First-principles data

crystal, space group, case, theory, scattering efficiency S of the strongest band at Raman shifts from 120 to 400 cm⁻¹ [10⁻⁹ per cm and steradian], Raman efficiency summed over all non-longitudinal modes between 120 and 400 cm⁻¹ [10⁻⁹ per cm and steradian], area of the most intense Raman band in the 120–400 cm⁻¹ range as a percentage of the full-spectrum area [%], ω_max(Γ) without LO-TO splitting [1/cm]
AuH₂NaS₂, No. 5, window: 120 400, r2SCAN, 476.5, 1209.8, 13, 2486